formula & space group & case & observed & method & result \\
\hline
orthorhombic Sn$_2$GeSi & #25 & - & - & DFT-PBEsol & a 4.230 angstrom; unit-cell parameter b 4.286 angstrom; c 6.086 angstrom; mass per unit volume 5.090 g/cm^3; mean nearest-neighbour distance 2.551 angstrom \\
Mn2IrCoGe2 & P-6m2 & +1% biaxial strain in the (0001) plane & - & DFT-PBEsol & a 4.190 angstrom; c 5.142 angstrom; mass per unit volume 10.75 g/cm^3; mean nearest-neighbour distance 2.442 angstrom; minimum distance from Mn to its nearest neighbors 2.487 angstrom; d$_{max}$ from Mn to its first coordination shell 2.759 angstrom \\
tetragonal Au$_2$GaAlS$_4$ & #82 & at 3 GPa & - & DFT-PBE & a 5.602 angstrom; c 10.56 angstrom; mass per unit volume 6.204 g/cm^3; mean nearest-neighbour distance 2.323 angstrom; minimum distance from S to its nearest neighbors 2.262 angstrom; d$_{max}$ from S to its first coordination shell 2.491 angstrom \\
Hf4WC5 & R-3m & +1% biaxial strain in the (0001) plane & - & DFT-PBEsol & a 3.245 angstrom; c 39.18 angstrom; mass per unit volume 13.35 g/cm^3; mean nearest-neighbour distance 2.271 angstrom; minimum distance from Hf to its nearest neighbors 2.292 angstrom; d$_{max}$ from Hf to its first coordination shell 2.311 angstrom \\
Ni4InGa & P-6m2 & - & - & DFT (LDA) & a 4.077 angstrom; c 5.008 angstrom; mass per unit volume 9.659 g/cm^3; mean nearest-neighbour distance 2.377 angstrom \\
monoclinic W$_2$Mo$_2$BP & #4 & [100] axis strained uniaxially by +1.5% & - & DFT (r2SCAN) & a 5.616 angstrom; unit-cell parameter b 5.012 angstrom; c 6.276 angstrom; mass per unit volume 11.78 g/cm^3; mean nearest-neighbour distance 2.283 angstrom; minimum distance from W to its nearest neighbors 2.249 angstrom \\
tetragonal CoZnTe$_2$ & #115 & ε$_{biax}$ = +3% in the (001) plane & - & DFT-PBEsol & a 4.286 angstrom; c 5.653 angstrom; mass per unit volume 6.067 g/cm^3; mean nearest-neighbour distance 2.538 angstrom; minimum distance from Zn to its nearest neighbors 2.631 angstrom; d$_{max}$ from Zn to its first coordination shell 2.631 angstrom \\
monoclinic Ni$_3$Sn$_3$Sb & #8 & ε$_{biax}$ = +0.5% in the (100) plane & - & DFT-PBE & a 12.24 angstrom; unit-cell parameter b 4.112 angstrom; c 5.350 angstrom; mass per unit volume 8.365 g/cm^3; mean nearest-neighbour distance 2.618 angstrom; minimum distance from Sn to its nearest neighbors 2.557 angstrom \\
Cd4SSeTe2 & P3m1 & -2% uniaxial strain along [0001] & - & DFT-PBEsol & a 4.432 angstrom; c 14.11 angstrom; mass per unit volume 5.646 g/cm^3; mean nearest-neighbour distance 2.653 angstrom; minimum distance from Cd to its nearest neighbors 2.515 angstrom; d$_{max}$ from Cd to its first coordination shell 2.801 angstrom \\
orthorhombic Pt$_2$GeSi & #31 & - & - & DFT-PBEsol & a 3.638 angstrom; unit-cell parameter b 5.707 angstrom; c 5.993 angstrom; mass per unit volume 13.10 g/cm^3; mean nearest-neighbour distance 2.460 angstrom; minimum distance from Si to its nearest neighbors 2.424 angstrom \\
HfTiO4 & P21 & +0.5% uniaxial strain along [100] & unstrained HfTiO4 (Pbcn): density = 7.21 g/cm³ & DFT-PBE & a 5.031 angstrom; unit-cell parameter b 5.053 angstrom; c 5.188 angstrom; mass per unit volume 7.419 g/cm^3; mean nearest-neighbour distance 1.993 angstrom; minimum distance from Ti to its nearest neighbors 1.872 angstrom \\
tetragonal Hf$_2$SrBaO$_6$ & P4/mmm & P4/mmm ordering, 33% unlike pairs & - & DFT-PBE & a 4.179 angstrom; c 8.359 angstrom; mass per unit volume 7.710 g/cm^3; mean nearest-neighbour distance 2.253 angstrom \\
InGaN2 & Cm & -1.5% uniaxial strain along [010] & - & DFT-PBEsol & a 22.71 angstrom; unit-cell parameter b 3.299 angstrom; c 5.863 angstrom; mass per unit volume 6.652 g/cm^3; mean nearest-neighbour distance 1.999 angstrom; minimum distance from N to its nearest neighbors 1.915 angstrom \\
HfTiS4 & P-3m1 & -1% biaxial strain in the (0001) plane & - & r2SCAN+D3(BJ) & a 3.487 angstrom; c 11.58 angstrom; mass per unit volume 4.827 g/cm^3; mean nearest-neighbour distance 2.471 angstrom; minimum distance from Hf to its nearest neighbors 2.505 angstrom; d$_{max}$ from Hf to its first coordination shell 2.505 angstrom \\
monoclinic Si$_7$C$_4$Ge$_3$ & #8 & [001] axis strained uniaxially by +3% & - & DFT-PBE & a 24.99 angstrom; unit-cell parameter b 3.325 angstrom; c 5.021 angstrom; mass per unit volume 3.756 g/cm^3; mean nearest-neighbour distance 2.028 angstrom; minimum distance from Si to its nearest neighbors 1.906 angstrom \\
trigonal PbSn$_2$SSe$_2$ & #164 & ε$_{biax}$ = -2.4% in the (11$\bar{2}$0) plane & - & DFT-PBEsol & a 4.127 angstrom; c 10.01 angstrom; mass per unit volume 6.991 g/cm^3; mean nearest-neighbour distance 2.862 angstrom; minimum distance from Pb to its nearest neighbors 2.965 angstrom; d$_{max}$ from Pb to its first coordination shell 3.025 angstrom \\